DFT results

Formula	Space group	Functional	Average volume per atom [Å³/atom]
LiZrRhPb	P4mm	r2SCAN	19